Simulation summary

When gaseous Hf(NMe2)(OH)2 (name: (dimethylamido)dihydroxohafnium) is calculated with binary-encounter-Bethe (BEB) theory on Hartree-Fock orbitals with an ωB97M-V threshold (remark: not checked against measurements; Hartree-Fock's electronic state may differ from DFT's), the peak total electron-impact ionization cross section is 16.0 Å² and the electron energy at the peak of the ionization cross section is 78 eV.
We ran binary-encounter-Bethe (BEB) theory on Hartree-Fock orbitals with an ωB97M-V threshold on gaseous SnH(NMe2)2 (name: bis(dimethylamido)hydridotin) (remark: not checked against measurements; its ionization threshold is unsure) and found that its peak total electron-impact ionization cross section is 19.9 Å² and its electron energy at the peak of the ionization cross section is 72 eV.